Simulation summary

Q: What does r²SCAN+rVV10 give for the PbPd$_{2}$Sc (110) surface [Fm-3m] (9.3 Å film)?
A: The electronic DOS in a window of about ±0.2 eV centered on the Fermi energy is 0.567 states/eV per atom.

Task: estimate the DFT (PBEsol) result for the AlPd$_{2}$Sr$_{2}$ (100) surface [Fdd2] (10.2 Å film).
Answer: E$_{surf}$ 0.96 J/m^2

Q: What does PET-OMat-S (machine-learned potential) give for Ba5Sr3Ca2Zn2 [Imm2]?
A: The formation enthalpy is -0.05 eV per atom.

Q: What does DFT (PBEsol) give for ZnAgZr$_{4}$ [P4/mmm]?
A: The lowest zone-centre optic mode frequency (negative when imaginary) is 84.28 cm-1.

Q: What does optPBE-vdW give for a Ga atom occupying a Ge lattice site in Zr$_{5}$GeSb$_{3}$ [P6$_{3}$/mcm] (1 in 4)?
A: The electronic DOS in a window of about ±0.4 eV centered on the Fermi energy is 0.479 states/eV per atom.

Q: What does DFT-LDA give for the neutral P vacancy (4-fold site) in CaP$_{4}$ [P2$_{1}$/c] (30-atom cell)?
A: The calculated HOMO-LUMO energy gap ΔE$_{HL}$ is 0.000 eV.

Q: What does HSEsol give for the Sc$_{4}$GeO$_{8}$ (100) surface [C2/m] (15.1 Å film)?
A: The electron affinity (EA) is 4.42 eV.

Q: What does DFT (PBEsol) give for the neutral Tl vacancy in TlDy [Pm-3m] (32-atom cell)?
A: The average displacement of first-nearest-neighbor atoms away from the defect site is -0.041 angstrom and the largest displacement of a host atom is 0.058 angstrom.

Q: What does DFT (r2SCAN) give for Pd$_{4}$WMo [Pmmn]?
A: The electronic DOS in a window of about ±0.4 eV centered on the Fermi energy is 0.588 states/eV per atom.

Task: estimate the PET-MAD-S 1.6 (machine-learned potential) result for PdZr$_{6}$Se$_{2}$ [P-62m].
Answer: B$_{0}$ 128 GPa

Task: estimate the vdW-DF2 result for the Co$_{2}$Fe$_{7}$ (0001) surface [P-3m1] (14.6 Å film).
Answer: electronic DOS in a window of about ±0.2 eV centered on the Fermi energy 0.646 states/eV per atom, near-E$_{F}$ spin polarization -51.08 % and maximum spin magnetic moment on a single atom 3.001 Bohr magnetons

Q: What does r²SCAN+SOC give for Al$_{9}$PdAg$_{5}$ [R3] (remark: doubtful: it includes the strain energy of another functional's geometry)?
A: The ΔH$_{mix}$ relative to Ag$_{2}$Al$_{3}$ (P-3m1) and Pd$_{2}$Al$_{3}$ (P-3m1) is -13.07 meV atom⁻¹.